DFT results

Formula  Symmetry  System  Method  Remark  Result
Mo  Im-3m  interstitial Mo at the 1/2⟨111⟩ 71° mixed dislocation, Burgers vector 1/2⟨111⟩, line along ⟨111⟩, glide plane (110), one defect per 8.1 Å of line  GGA-PBEsol  the same calculation in r2SCAN missed its lab check in other metals; may not be converged with the cell's size  binding energy to the dislocation (positive = attractive) 6.85 eV
hydroxylated anatase TiO2(001), OH_t density = 4.7 nm⁻² (t = terminal)  -  reaction (O)2TiCl2* + H2O → (O)2TiCl(OH)* + HCl (co-reactant's ligand exchange; following O-H* + TiCl4 → O-TiCl3* + HCl and then O-H* + O-TiCl3* → (O)2TiCl2* + HCl; the grafted Ti is bonded to two O of the surface), surface supercell of 1.28 nm²  ωB97M-V//r2SCAN+rVV10  r2SCAN+rVV10 missed its lab check on barriers  activation energy from the adsorbed state 0.71 eV; E_TS − E(separated reactants) 0.08 eV; activation energy of the reverse reaction starting from the adsorbed products 0.17 eV; overall reaction barrier, maximum energy rise from any state to a subsequent state, including product desorption 0.81 eV
N on O's site in amorphous In-Ga oxide (In:Ga = 3:1)  -  at an O site originally bonded to Ga at 1.81 Å, Ga at 1.99 Å, In at 2.10 Å, Fermi level at the conduction band minimum, against ½N2 and ½O2  HSE  a learned potential made the glass; not checked against measurements, and a related check on crystals missed; one site in one model  ΔE_f (charge +1) 4.58 eV
gas-phase reaction Zn(iPr)Cl → ZnHCl + propene  -  -  PBE0-D3(BJ)  not checked against measurements  ΔrH(298 K) 98.6 kJ/mol; ΔS of reaction at T = 298 K and p = 1 bar 150 J/(mol K)
C_Se point defect in suspended monolayer 1T-HfSe2  -  -  HSE  depends on the cell's size; a charge is only barely stable; such values missed their lab check  charge-state transition level (+/0) referenced to the VBM 0.05 eV; charge-state transition level (+/0) under the CBM 1.31 eV; charge-state transition energy E(+1/0) on the absolute vacuum scale -6.08 eV
gaseous GaMe2(OH2)⁻  -  singlet, in loosely held pieces, anion of: aquadimethylgallium  ωB97X-D3(BJ)  -  zero point energy (ZPE) 2.486 eV
hydroxylated α-Al2O3(0001) surface with 15.3 bridging OH groups per nm²  -  band of the symmetric Si-H stretch of SiH3 bonded to O (one mode per cell) at the reacting site after the step O-H* + SiH3(NSi2H6) → O-SiH3* + disilazane, simulation cell of 1.4 nm²  GGA-PBEsol  the product may have lower forms  average length of the bonds undergoing the stretching vibration 1.501 Å
aqueous-phase [Ru(C4H13N3)(H2O)3]3+  -  octahedral, doublet, ligand bound by 3 amine N; ligand, in any protonation state: diethylenetriamine  B3LYP-D4/C-PCM with no outer waters  -  O–H bond length for the most positively charged H 0.973 Å; zero-point energy (ZPE) 711.6 kJ/mol; CN_Ru 6
H-covered Si0.75Ge0.25(001)-2×1, strained to the lattice of Si (−1.0%)  -  reaction Ge2H6(g) + H* → GeH3* + GeH4(g) (exchange with a surface group; the molecule's Ge atom gives one of its own H atoms to the leaving group, and takes the surface's) at a surface Si atom, 2.36 nm² cell  r2SCAN+rVV10  one random arrangement of the alloy; the saddle covers only part of the step  zero-point correction to E_a from the adsorbed state -0.09 eV; ZPE correction to the apparent activation barrier, measured from the separated reactants -0.06 eV
an O vacancy near the interface of Hf0.5Zr0.5O2/SiO2 on Si(001)  -  1.8 Å into the amorphous Hf0.5Zr0.5O2 from interface 3, the second interface of SiO2 with Hf0.5Zr0.5O2, at a site bonded to 1 Hf + 1 Si  HISS  one site in one model; not converged with the cell's size; a lower structure may be missing; the same calculation in HSE06 missed its lab check  Hubbard U of the defect level, U_eff, with q = +1 as the middle charge state -2.39 eV
aqueous deprotonation C3H3O4⁻ → C3H2O4²⁻ + H⁺  -  ligand, in any protonation state: malonate  DLPNO-CCSD(T)/CBS//B3LYP-D4 plus ωB97M-V/SMD solvation with no outer waters and a literature proton hydration energy  the same calculation in ωB97M-V/SMD missed its lab check; the method's mean absolute error on like measurements is 3.2 log units  pK_a at 25 °C 13.3
amorphous oxide with a metal composition of In:Ga:Zn = 2:1:1  -  O atom (of a hydroxyl; neighbours In at 2.17 Å (which has 6 O), In at 2.25 Å (6 O), In at 2.29 Å (6 O); H at 0.967 Å; 0.97 Å from the defect) at interstitial H (charge +1; as a hydroxyl; nearest metals In at 2.7 Å, In at 2.7 Å, In at 2.8 Å, In at 3.2 Å and Ga at 3.4 Å)  LAK on r2SCAN geometries  such values missed their lab check; a learned potential made the glass  C_Q(¹⁷O) -7.00 MHz; asymmetry parameter η of the electric field gradient tensor 0.42
two-atom system of uncharged Fe and Sn in free space  -  zero of energy at infinitely separated atoms, lowest electronic state obtained  scalar-relativistic PBE0  not checked against measurements  pair interaction energy at an interatomic distance of 0.3 Å 8228.1 eV; pair interaction energy at an interatomic distance of 0.35 Å 5548.4 eV; pair interaction energy at an interatomic distance of 0.4 Å 3873.1 eV; pair interaction energy at an interatomic distance of 0.45 Å 2797.7 eV; pair interaction energy at an interatomic distance of 0.5 Å 2038.0 eV; pair interaction energy at an interatomic distance of 0.6 Å 1081.5 eV
hydrogen-terminated germanium (100)-(2×1) with one hydrogen atom at each end of every dimer  -  band of the Ge-H stretch of GeH bonded to three Ge (one mode per cell) at the reacting site before the step Ge-H* + SiMe3(NMe2) → Ge-SiMe3* + HNMe2, simulation cell of 1.3 nm²  GGA-PBEsol  not checked against measurements; rough, from few k-points  IR intensity per cell summed over both in-plane directions 38 km/mol
Si30C10O55H30 model of organosilicate glass (SiCOH) with a methyl-to-silicon ratio of 1:3  -  one CH4 molecule, TS structure, migration bottleneck in one model cell, d(center–nearest atom) = 1.27 Å in the pristine glass, shortest contact r(H···H) = 2.01 Å  r2SCAN+rVV10  the glass is a bond-switching model  harmonic wavenumber ν̃ of the 7th highest guest mode in a rigid glass matrix 1330 cm⁻¹; harmonic wavenumber ν̃ of the 8th highest guest mode in a rigid glass matrix 1320 cm⁻¹; harmonic wavenumber ν̃ of the 9th highest guest mode in a rigid glass matrix 1310 cm⁻¹; harmonic wavenumber ν̃ of the 10th highest guest mode in a rigid glass matrix 300 cm⁻¹; harmonic wavenumber ν̃ of the 11th highest guest mode in a rigid glass matrix 260 cm⁻¹; harmonic wavenumber ν̃ of the 12th highest guest mode in a rigid glass matrix 220 cm⁻¹
a Si dangling bond (backed by two N and one O) near the interface of Si4O5N2 on Si(001)  -  1.9 Å into the amorphous Si4O5N2 from interface 1, total charge 0, reaction: Si-H + NH3 → Si-NH2 + H2  HSE  one path at one site in one model; a route with other bond changes is lower; an end point may not be fully relaxed; more than one step, with one saddle converged; not checked against measurements  E_TS − [E(neutral passivated site) + E(NH3, gas)] 2.38 eV
tetragonal (P42/nmc) ZrO2 with Al on 6.25% of the cation sites, Si on 3.12% of the cation sites and compensating vacancies on 1.56% of the O sites  -  stress-free, one quasi-random Zr29Al2SiO63 cell  GGA-PBEsol  not checked against measurements  shortest cell edge in the pseudocubic setting 5.057 Å; pseudocubic lattice parameter b_pc, with a_pc ≤ b_pc ≤ c_pc 5.063 Å; largest pseudocubic lattice parameter 5.150 Å
bare Cu2O(111)  -  ordered monolayer of the thiol C4H10S (R-SH → RS* + H*, R = butyl, H* on a surface anion), 4.84 molecules per nm², 3 per cell  rev-vdW-DF2  this kind of calculation missed its lab check; such tilts were far too large; a non-stoichiometric surface may be more stable; the molecules pull a cation off the surface, and may etch it  average tail tilt angle from the surface normal 24 deg
H-Si(111) surface with each top Si atom singly terminated  -  etch step (*Si)GeHCl2 → *SiH + GeCl2(g) (GeCl2 leaving), in-plane cell area of 1.15 nm²  HSE06-D3(BJ)//r2SCAN+rVV10  its k-points omit Γ, so the gap may be too wide  lowest unoccupied energy level of the slab relative to vacuum after the reaction step and removal of any gaseous product -3.45 eV
interstitial H at the interfaces of SiO2 with both polar surfaces of 4H-SiC  -  1.2 Å into the amorphous SiO2 from interface 1, the Si face, (0001), of 4H-SiC against SiO2, bonded to 1 C at charge +2, bonded to 1 Si at charge -1  HSE  one site in one model  total spin magnetization in charge state +1 0.00 μB; distance from the H atom to its nearest bonded neighbor, C, in the +1 charge state 1.098 Å; IAO atomic charge of H for the defect in charge state +1 0.19 e
an isolated pair of neutral Cl and Ta atoms  -  lowest electronic state found  scalar-relativistic r2SCAN  -  HOMO eigenvalue at an interatomic distance of 0.7 Å -3.76 eV; HOMO eigenvalue at an interatomic distance of 0.8 Å -4.27 eV; HOMO eigenvalue at an interatomic distance of 0.9 Å -4.39 eV; HOMO eigenvalue at an interatomic distance of 1 Å -4.08 eV; HOMO eigenvalue at an interatomic distance of 1.1 Å -4.18 eV; HOMO eigenvalue at an interatomic distance of 1.2 Å -4.67 eV
the gas-phase reaction Sb(NEtMe)3 → Sb(NEtMe)2 + NEtMe  -  -  a collision-limit estimate on ωB97M-V//PBE0-D3(BJ)  not checked against measurements  log10 k_∞ (s⁻¹), upper bound, 200 °C -4.2; log10 k_∞ (s⁻¹), upper bound, 300 °C 0.2; log10 k_∞ (s⁻¹), upper bound, 400 °C 3.3
0.781 at.% Si-substituted Ge (Fd-3m, impurity density 3.4×10²⁰ cm⁻³)  -  periodic dopants in charge state q = 0, undoped lattice parameters from r2SCAN, w/o SOC, CB edge taken as E_c(L)  LAK on r2SCAN geometries  not checked against measurements  no. of free carriers per dopant (host conduction or valence band) 0.00
Ru(0001), with a full layer of H in fcc hollows  -  C atom (in C11H24N3Zr, which has no bond to the surface; bonded to 3 H and N; C-N 1.45 Å; one of 5 alike) of reacted ZrCp(NMe2)3 (turned into C11H24N3Zr (with H from the slab, with no bond to the surface)), coverage 0.99 per nm²  r2SCAN+rVV10  other products may be lower  C-H bond length (min) 1.10 Å; longest C–H bond length 1.11 Å; perpendicular height above the outermost heavy atom of the adsorbate-free substrate 3.9 Å
Ti(CH3CH(CH3)O)4 adsorbed on Al-terminated Al3Ti(110) precovered with 5.9 CH3 per nm²  -  A = 1.87 nm²  RPBE//rev-vdW-DF2  the same calculation in rev-vdW-DF2 missed its lab check on clean surfaces; an adsorbed state may be short-lived; it binds differently on the clean surface  ΔE_ads relative to the clean surface (positive = weaker adsorption) 0.87 eV
fcc Rh(111) coated with a thin Ru film made by melt-and-quench  -  layer with 32 atoms nm⁻², mean of 2 structures, cell cross-section 100 Å²  r²SCAN  a learned potential made the layer  mean Rh–Ru bond distance across the interface between added atoms and substrate 2.69 Å
cubic copper  Fm-3m  freestanding 1.07-nm-thick (100)-oriented thin film, thickness: 6 atomic layers, top-side adsorbate: ordered H at 7.8 atoms/nm², temperature: 300 K, transport direction: [011]  PBEsol on rescaled r2SCAN geometries  not checked against measurements  width-normalized ballistic conductance 10.8 G₀/nm; Sharvin conductance per unit cross section G_Sh/A 0.786 ×10¹⁵ S/m²; ballistic conductance per area normalized to the bulk value 0.664; electrical conductivity normalized to the bulk value for the same constant relaxation time 0.483; fraction of the adsorbate-free film's ballistic conductance along the same lattice direction 0.688
bare W(110) surface  -  reaction AlCl3 → AlCl2* + Cl* at a full inhibitor layer of (dimethylamino)trimethylsilane (bound by SiMe3(NMe2) → SiC5H14N* + ½ H2; 2.0 per nm²), lateral cell area 1.48 nm², under 10 Pa of gas  transition-state theory on optB88-vdW//r2SCAN+rVV10  not checked against measurements; from a constrained structure, not a true saddle; the inhibitors move aside, over an unknown barrier; the top may be a constrained point on the way into the layer; with estimated vibrations  Arrhenius activation energy for reaction from the adsorbed state (250 °C) 0.65 eV; lg(k/s⁻¹) for the reaction starting from the adsorbed state, 250 °C 6.4; log10 γ (γ = reaction probability per collision) at 250 °C 0.0
Pb2ZrTiO6  R3m  Hf on Ti's site  r²SCAN  -  hafnium Bader net charge at a total defect charge of 0 2.70 e
[Ce(H3SiO4)(OH)(H2O)6]+ in aqueous media  -  square antiprismatic, doublet, ligand bound by 1 O, protonated at O ×3; ligand, in any protonation state: silicate  ωB97M-V/SMD//B3LYP-D4 with no outer waters  -  HOMO eigenvalue -8.414 eV; lowest unoccupied molecular orbital (LUMO) energy (state may be diffuse) 0.290 eV; continuum solvation energy -479.1 kJ/mol; μ (center-of-mass origin) 22.18 D
amorphous oxide with a metal composition of In:Ga:Zn = 3:1:2  -  In atom (bonded to 5 O at 2.09 to 2.19 Å), undefected host, quenched structure no. 3  r2SCAN with semicore states  such values missed their lab check, which had only other elements; a learned potential made the glass; the sign means little, as η is near 1  ¹¹⁵In quadrupolar coupling constant C_Q 256 MHz
amorphous oxide with a metal composition of In:Ga:Zn = 4:2:3  -  O atom (bonded to 1 In and 3 Zn; 3.33 Å from the defect) at interstitial H (charge -1; as a hydroxyl; nearest metals Zn at 2.3 Å, Zn at 2.5 Å, Zn at 2.7 Å, In at 2.7 Å and In at 2.8 Å)  HSE06 on r2SCAN geometries  such values missed their lab check; a learned potential made the glass; it may ionize in a larger cell; metals trap two of the electrons, and in HSE06 such forms are almost never as stable as charge +1; the sign means little, as η is near 1  C_Q(¹⁷O) 2.96 MHz